| compound | space group | case | theory | remark | top optical phonon [cm-1] |
|---|---|---|---|---|---|
| BaY$_2$O$_4$ | #63 | in the BaLa$_2$O$_4$ lattice | GGA-PBEsol | without LO-TO splitting | 470 |
| HfZr$_2$Pd | #123 | - | r2SCAN meta-GGA | without LO-TO splitting | 183 |
| TiCu3 | Pm-3m | - | HSE06 hybrid DFT | doubtful; without LO-TO splitting | 235 |
| Hf$_2$V$_3$Co | #166 | -2% strain applied along the [11$\bar{2}$0] axis | SevenNet-0 (machine-learned potential) | without LO-TO splitting | 247 |